amorphous form of InGaZnO4, Zn atom (bonded to 5 O; 3.02 Å from the defect) at an O vacancy holding one H (charge +1; as H on metal; the missing O was bonded to 3 In and 1 Zn; nearest metals Zn at 1.8 Å, In at 2.2 Å, In at 2.3 Å, In at 2.5 Å and Zn at 3.0 Å) by LAK on r²SCAN geometries (remark: such values missed their lab check; a learned potential made the glass) → ⁶⁷Zn quadrupole coupling C_Q (eQV_zz/h) 18.1 MHz
gas-phase CH2FBr fragmenting into CHFBr and atomic hydrogen by B2GP-PLYP-D3(BJ)//ωB97X-D3(BJ) (remark: not checked against measurements) → bond dissociation energy (BDE) at 0 K 4.13 eV
the gas-phase dissociative electron attachment e⁻ + InH2(OH2) → InH(OH2) + H⁻ by ωB97M-V//ωB97X-D3(BJ) (remark: not checked against measurements) → thermodynamic threshold energy at 0 K 0.78 eV
single Ir atom on freestanding 1H-NbS2 monolayer with an S divacancy formed by removing the top and bottom S atoms of one column by r²SCAN+rVV10 on rev-vdW-DF2 geometries (remark: this method missed its lab check; noisy, as this method makes the sheet falsely magnetic) → adsorption energy at the most stable site, relative to the isolated atom (positive = bound) 7.97 eV, energy at the penetration transition state, referenced to the free atom -6.37 eV, lowest-energy-site energy with respect to an adatom on the pristine monolayer -2.70 eV, ΔETS for passing through the sheet (ref. adatom on pristine sheet) -1.09 eV
amorphous In-Ga oxide (In:Ga = 1:2), Ga atom (neighbours O at 1.77, 1.87, 1.90 and 1.97 Å; nearest metal Ga at 2.65 Å; 4.18 Å from the defect) at an O vacancy (charge +1; the missing O was bonded to 2 In and 2 Ga; nearest metals Ga at 1.8 Å, In at 2.1 Å, In at 2.2 Å, Ga at 2.5 Å and Ga at 3.8 Å) by HSE06 on r²SCAN geometries (remark: not checked against measurements; a learned potential made the glass; this method's Ga and In couplings were 30 to 70% too small in two measured radicals; the isotropic part lacks core polarization; this form is never the stable one in HSE06) → isotropic average Tr(A)/3 of the ⁶⁹Ga hyperfine tensor 45.0 MHz, gallium-69 principal hyperfine value of least magnitude 42.8 MHz, ⁶⁹Ga hyperfine tensor eigenvalue of second-largest magnitude 42.9 MHz, ⁶⁹Ga hyperfine coupling Azz (largest-magnitude principal value) 49.2 MHz
aqueous cleavage of the Si-O bond of Si(OH)3-OCH3 (a cluster model of deposited SiO2) by HF2⁻, 3 further explicit waters, etchant at 1 mol/L, associative path by DLPNO-CCSD(T)/CBS//B3LYP-D4 plus ωB97M-V/SMD solvation (remark: this method missed its lab check) → relative Gibbs energy of the post-reaction complex (25 °C, separated reactants as zero) -1.8 kJ mol⁻¹
amorphous In-Zn-O with In:Zn = 1:5, O atom (bonded to 1 In and 3 Zn at 1.94 to 2.17 Å) (the higher in coupling of 2 such), defect-free, quenched sample 1 by LAK on r²SCAN geometries (remark: such values missed their lab check; a learned potential made the glass) → C_Q(¹⁷O) 2.60 MHz
the gas-phase reaction PdCp(allyl) + H2 → Pd(allyl)H + CpH by ωB97M-V//PBE0-D3(BJ) (remark: not checked against measurements) → enthalpy change of the reaction at 298 K 127.3 kJ mol⁻¹, reaction Gibbs energy, ΔrG, at T = 298 K and p = 1 bar 108 kJ mol⁻¹, reaction Gibbs energy, ΔrG, at T = 500 K and p = 1 bar 95 kJ mol⁻¹, reaction Gibbs energy, ΔrG, at T = 700 K and p = 1 bar 83 kJ mol⁻¹
CHCCH adsorbed on Rh(211) by optB88-vdW//rev-vdW-DF2 (remark: the same calculation in rev-vdW-DF2 missed its lab check) → formation energy referenced to gas-phase CH4 and H2 2.81 eV
HfCo6Ge6 [P6/mmm], r2SCAN structure by r²SCAN+SOC → ρλ along the a axis at constant λ 32.5 ×10⁻¹⁶ Ω m², ρλ along the c axis at constant λ 8.07 ×10⁻¹⁶ Ω m², ρλ product (constant mean free path, from the direction-averaged conductivity) 16.2 ×10⁻¹⁶ Ω m²
β-Si3N4(0001) with 6.0 OH and 6.0 NH per nm², ordered monolayer of the silanetriol C12H28O3Si (O-H* + R-Si(OH)3 → O-Si(OH)2R* + H2O, R = dodecyl), 2 molecules per nm², 1 per cell by r²SCAN+rVV10 on rev-vdW-DF2 geometries (remark: not checked against measurements; the silanes aren't cross-linked) → energy change per molecule on reaction of the gas with the uncoated surface (negative if energy is released) -1.57 eV
gas-phase ion-pair formation e⁻ + GeF4(py) → GeF3(py)⁺ + F⁻ + e⁻, py: pyridine by PBE0-D3(BJ)//ωB97X-D3(BJ) (remark: not checked against measurements) → thermodynamic threshold energy at 0 K 8.06 eV
amorphous In-Ga oxide (In:Ga = 2:1), O atom (of a hydroxyl; neighbours Ga at 1.95 Å (which has 5 O), Ga at 2.03 Å (6 O), In at 2.32 Å (5 O); H at 0.994 Å; 0.99 Å from the defect) at interstitial H (charge +1; as a hydroxyl; nearest metals Ga at 2.5 Å, Ga at 2.6 Å, Ga at 2.6 Å, In at 2.8 Å and In at 2.9 Å) by HSE06 ΔSCF on r²SCAN geometries (remark: a learned potential made the glass; without the cell's charged background, about 0.2 eV higher per unit of positive charge) → core-electron binding energy shift ΔCEBE of O 1s from the O mean in the defect-free film 2.09 eV
clean (110) surface of tungsten, tetrakis(dimethylamido)hafnium adsorbed on a full inhibitor layer of trimethoxy(propyl)silane (bound by Si(nPr)(OMe)3 → SiC5H13O2* + CH2O* + ½ H2; 2.0 per nm²), less one molecule per cell,, 1.48 nm² cell, gas at 10 Pa by transition-state theory on r²SCAN+rVV10 (remark: not checked against measurements; the reference layer relaxed to a lower form; with estimated vibrations) → log10 θeq of the intact molecule at 250 °C, neglecting reactions -0.2
reaction Al(CH3)2Cl* + IrCl(CO)3* → Al(CH3)2Cl2* + Ir(CO)3* on the Al/Ir-terminated IrAl(110) surface by rev-vdW-DF2 (remark: this method missed its lab check; only an estimate, as no saddle converged; further bonds break past the saddle) → activation energy relative to the separately adsorbed reactants 1.37 eV
c-Si, oxygen interstitial defect adjacent to aluminum on a lattice site (O_{i}–Al_{Si}), charge +1, C2v symmetry, atom: the defect's Al, with 1 O and 4 Si as neighbours by r2SCAN → largest eigenvalue of the on-site force-constant matrix (all other atoms held fixed) 19.1 eV/Å², self-force constant along the middle principal axis with the rest of the lattice frozen 17.6 eV/Å², smallest eigenvalue of the on-site force-constant matrix with all other atoms held fixed 1.31 eV/Å²
initially bare rutile TiO2(110), after adsorbing 3.5 HBr per nm², 1.15 nm² cell by r²SCAN+rVV10 (remark: sensitive to the slab's thickness) → q_O from Bader analysis before modification, averaged over surface O that will bond to 1 added H -1.04 e, mean net atomic charge (Bader) after modification, surface O with 1 added H neighbours -1.22 e, avg. O-Ti back bond length, surface before modification, intact bonds, surface O with 1 added H 1.817 angstrom, mean d(O–Ti) of intact back bonds, post-modification, surface O with 1 added H 1.996 angstrom
S at the Σ13 (320)[001] symmetric tilt grain boundary in fcc Cu, one solute atom per 0.69 nm² by PBEsol (remark: the same calculation in r2SCAN missed its lab check) → segregation energy at the most stable site, relative to a substitutional site in bulk Cu (negative = favorable segregation) -0.84 eV
gaseous ZrF4(OMe2)⁻, doublet, anion of: (dimethyl ether)tetrafluorozirconium by ωB97X-D3(BJ) (remark: the ion is at best metastable) → zero-point energy 2.414 eV
InAs (F-43m) with Se on 3.7% of the As sites (6.6×10²⁰ cm⁻³), periodic array of neutral dopants, at the undoped r2SCAN+rVV10 lattice, no spin-orbit coupling by TASK on r²SCAN geometries (remark: the same calculation in HSE06 missed its lab check; the sampled k-points may miss some valleys) → optical bandgap increase of the undoped host with as many excess electrons in a homogeneous neutralizing background 1.383 eV, m*_opt (undoped host + jellium, same electron concentration) 0.263 m_e, unscreened plasma energy ħω_p of the undoped host at the same electron density in jellium 1.86 eV
cerium-doped tetragonal-phase Hf0.5Zr0.5O2 (P42/nmc), doping level 25% of cation sites, stress-free, one quasi-random Hf12Zr12Ce8O64 cell by r²SCAN+rVV10 → average volume per cation 35.11 Å^3
atomic F adsorbate/NiAl(110) (mixed Al/Ni termination) by detailed balance with unit sticking on RPBE//rev-vdW-DF2 (remark: the same calculation in rev-vdW-DF2 missed its lab check on binding energies) → log10 k_des (s⁻¹) at 200 °C -32.7, log10 k_des (s⁻¹) at 300 °C -24.6, log10 k_des (s⁻¹) at 400 °C -18.8
clean (110) surface of molybdenum, reaction AlEt3 → AlEt2* + Et* (AlEt3 = triethylaluminium) at a full inhibitor layer of butanethiol (bound by BuSH → C4H9S* + ½ H2; 5.9 per nm²), 1.54 nm² cell by optB88-vdW//r²SCAN+rVV10 (remark: not checked against measurements; a higher saddle may lie on the way; an unconfirmed saddle; the inhibitors move aside, over an unknown barrier) → transition-state energy referenced to the reactants at infinite separation 2.85 eV, activation barrier from the adsorbed state 3.57 eV, ΔETS = ETS(with inhibitor) − ETS(without inhibitor), best site on each surface 4.91 eV
the reaction CH3CH(CH2)NC* + O* → CH3C(CH2)NC* + OH* on Ni(111) by harmonic transition-state theory on r²SCAN+rVV10//rev-vdW-DF2 (remark: the same calculation in rev-vdW-DF2 missed its lab check on barriers) → base-10 logarithm of the per-site forward rate constant in s⁻¹ at 200 °C and unit coverages 4.6, base-10 logarithm of the per-site forward rate constant in s⁻¹ at 300 °C and unit coverages 6.0, base-10 logarithm of the per-site forward rate constant in s⁻¹ at 400 °C and unit coverages 7.0, log10(k_rev/s⁻¹) at 300 °C, per site at unit coverages 2.3
gaseous PdI, name: palladium monoiodide by r²SCAN-D4//ωB97X-D3(BJ) (remark: not checked against measurements; includes a large, rough spin-orbit shift; a ground state's spin is unsure) → ionization energy (adiabatic) 8.62 eV
wurtzite-structure Al0.75Sc0.25N with 6.25% cation-site occupancy by germanium and 2.08% charge-compensating metal-site vacancies, stress-free, one quasi-random Al32Sc12Ge3N48 cell by LDA (remark: not checked against measurements) → unit-cell edge length a 3.205 angstrom, lattice constant c 4.963 angstrom
the reaction Ru(PhEt)* → Ru(cyclo[C(CHCH3)CHCHCHCHCH])* + H* on Ru(10-11), PhEt: ethylbenzene by rev-vdW-DF2 (remark: this method missed its lab check) → Ea from the adsorbed reactant 0.55 eV
neutral Sn atom interacting with a neutral Lu atom in vacuum, lowest electronic state found, classical scattering by the repulsive part of the potential, by centre-of-mass energy by scalar-relativistic LDA (remark: not checked against measurements) → momentum-transfer cross section at 100 eV 5.43 Å², momentum-transfer cross section at 300 eV 3.49 Å², momentum-transfer cross section at 1000 eV 2.00 Å², momentum-transfer cross section at 3000 eV 1.13 Å²
the reaction CCC* → C2* + C* on Si-terminated PtSi(011) (axes b < a < c) by rev-vdW-DF2 (remark: this method missed its lab check; the surface itself rearranges; the barrier may be too low, as DFT didn't follow the whole path) → Ea from the adsorbed reactant 2.66 eV
the reaction CH2CH* → CH2C* + H* on Ru/Si-terminated CsCl-type RuSi(110) by rev-vdW-DF2 → transition-state C–H bond length for the bond being broken 1.62 angstrom, magnitude of the TS imaginary frequency with the slab atoms held fixed 713 cm^-1, transition-state net Bader charge of the adsorbate -1.02 e, ZPE correction to the forward barrier -0.11 eV
gas-phase reaction HfCp2Cl2 + H2O → HfCpCl2(OH) + CpH by r²SCAN-D4//PBE0-D3(BJ) (remark: not checked against measurements) → enthalpy change of the reaction at 298 K -0.2 kJ mol⁻¹
CsCu4S3 [P4/mmm], r2SCAN structure by r²SCAN + Boltzmann transport with a constant mean free path (remark: not checked against measurements) → orbital contribution to the transverse MR ratio (3-axis avg., B·λ = 100 T·nm) 1.4 %, orbital contribution to the transverse MR ratio (3-axis avg., B·λ = 1000 T·nm) 45 %, relative resistivity change from orbital motion in a longitudinal magnetic field, averaged over three axes at Bℓ = 100 T nm 0.42 %, relative resistivity change from orbital motion in a longitudinal magnetic field, averaged over three axes at Bℓ = 1000 T nm 7.1 %